crystal  symmetry  method  result
Zr4ZnGa  I422, #97  r²SCAN  calculated band gap 0.00 eV
La2RhPd3Al4  P-4m2, #115  r²SCAN  C11 137 GPa; C12 78.8 GPa; C13 96.2 GPa; C33 134 GPa; C44 38.3 GPa; C66 6.0 GPa
Ba2Ag3Zn2  Cmcm, #63  r²SCAN  average volume of barium atoms by Bader partitioning 28.2 Å3; average volume of silver atoms by Bader partitioning 28.9 Å3; average volume of zinc atoms by Bader partitioning 21.5 Å3
Co2Ni2Rh  C2/m, #12  r²SCAN  unsigned quadrupole coupling constant (QCC) of Ni 3.21 MHz; max. NQR freq. (Ni) 1.64 MHz; electric field gradient V_zz at Rh -1.42 ×10²¹ V/m²; asymmetry parameter η of the Rh EFG tensor 0.79
ScPtZnAl  F-43m, #216  r²SCAN  bulk modulus B 134 GPa
K2CrCl5·H2O  Pnma, #62  r²SCAN+U  calculated E_g^dir 3.16 eV
Ni6SnSe2  I4mm, #107  r²SCAN  Ni 3d electron count per atom (filled states) 8.9; DOS-weighted average of E − E_F over occupied Ni 3d states -1.97 eV; Sn 5s electron count per atom (filled states) 1.4; DOS-weighted average of E − E_F over occupied Sn 5s states -9.02 eV; Sn 5p electron count per atom (filled states) 3.1; DOS-weighted average of E − E_F over occupied Sn 5p states -4.72 eV
Ag5Au3S4  P1  r²SCAN  m_e* 0.38 m_e
CeY2N3  P-3m1, #164  HSE  calculated band gap 0.00 eV
Hf7B6C3  Cmmm, #65  r²SCAN  plasma frequency ω_p 3.14 eV; RMS Fermi velocity 4.82 ×10⁵ m/s; bulk resistivity × electron mean free path 25.7 ×10⁻¹⁶ Ω m²; min. plasma freq. 1.48 eV; largest principal value of ω_p 3.89 eV; resistivity–mean free path product along the best axis 17.9 ×10⁻¹⁶ Ω m²
C36H22F10  P-1  r²SCAN+rVV10  calculated band gap 1.53 eV
ZrNi9Zn2  P4/mmm, #123  r²SCAN  electric field gradient V_zz at Zr 0.39 ×10²¹ V/m²; asymmetry parameter η of the Zr EFG tensor 0.00; unsigned quadrupole coupling constant (QCC) of Zr 1.67 MHz; max. NQR freq. (Zr) 0.502 MHz; electric field gradient V_zz at Zn 0.13 ×10²¹ V/m²; asymmetry parameter η of the Zn EFG tensor 0.00
ordered Mg0.5Cd0.5Te  Pmn21, #31  r²SCAN+rVV10 shifted to the HSE06 gap  refractive index along the a axis at 589 nm 2.69; refractive index n_b at 589 nm 2.67; n (E ∥ c, λ = 589 nm) 2.68
SrMg2Au4Al  R-3m  r²SCAN  C11 129 GPa; C12 57.1 GPa; C13 49.9 GPa; C33 70.9 GPa; C44 25.2 GPa; C14 -10.7 GPa
Ba3SiI2  Fddd, #70  r²SCAN+rVV10  C44 8.3 GPa; C55 21.6 GPa; C66 8.9 GPa
Sc6AgGa5  Cmmm  r²SCAN  formation energy -0.59 eV per atom